DFT results

With PBEsol on rescaled r2SCAN geometries (VASP), we obtain for beryllium on a gallium site at an antiphase domain boundary lying on (110) in GaAs (gallium arsenide) (space group #216) (after in-plane sliding from the ideal configuration, defect charge -1, with respect to the same defect in the bulk) (remark: not checked against measurements) a relative energy of the site adjacent to 1 Ga and 3 As atoms at a distance of 0.9 Å from the middle of the fault of 0.236 eV, an E_seg (3.0 Å from the fault midplane, coordinated by 4 As) of 0.014 eV and an E_seg (5.0 Å from the fault midplane, coordinated by 4 As) of -0.007 eV.

Calculations on Zr on Ge's site at the extrinsic stacking fault on (111) in Ge (space group Fd-3m) (charge 0, relative to its site in the bulk) with r2SCAN (VASP) (remark: not checked against measurements; a lower structure may be missing) yield a site energy ΔE in a cubic (ABC) stacking environment, 1.2 Å from the central plane of the planar defect of -0.463 eV, a site energy at 2.0 Å from the fault center (hexagonal stacking) of -0.093 eV, a site energy at 4.5 Å from the fault center (hexagonal stacking) of -0.102 eV, a site energy ΔE in a cubic (ABC) stacking environment, 5.3 Å from the central plane of the planar defect of -0.460 eV and a site energy ΔE in a cubic (ABC) stacking environment, 8.6 Å from the central plane of the planar defect of 0.005 eV.

Calculations on S_C at a single Shockley stacking fault (1SSF) of type (3,1) on (0001) in SiC (silicon carbide) (space group #186) (4H polytype, Zhdanov notation read toward the Si face, charge state 0, relative to the same defect at the bulk h site) with r2SCAN (VASP) (remark: not checked against measurements; a lower structure may be missing) yield an E_site at d = 0.9 Å from the fault center (cation-face side, cubic layer) of -0.071 eV, a site energy at 1.6 Å from the fault center toward the anion face (cubic stacking) of -0.410 eV, an E_seg (hexagonal stacking, 3.5 Å from the fault midplane toward the cation face) of 0.054 eV, a relative energy of the site in a hexagonally stacked layer 4.1 Å from the fault centre towards the anion-terminated face of -0.170 eV and an E_site at d = 13.5 Å from the fault center (cation-face side, cubic layer) of 0.190 eV.

Calculations on Bi substituting for P at the (111) coherent twin boundary in GaP (gallium phosphide) (space group #216) (rotation twin, q = 0, ΔE = E(defect at twin) − E(defect in bulk)) with HSE06 on r2SCAN geometries (VASP) (remark: not checked against measurements) yield an E_seg (hexagonal stacking, 1.2 Å from the fault midplane toward the cation face) of -0.039 eV and a site energy at 2.0 Å from the fault center toward the anion face (cubic stacking) of -0.008 eV.

Calculations on As substituting for Si at the I3-type (T2) stacking fault on the (0001) plane of Si (silicon) (space group #194) (defect charge +1, its bulk site taken as zero) with PBEsol on rescaled r2SCAN geometries (VASP) (remark: not checked against measurements) yield a site energy at 1.2 Å from the fault center (hexagonal stacking) of -0.023 eV and a site energy ΔE in a cubic (ABC) stacking environment, 2.0 Å from the central plane of the planar defect of 0.010 eV.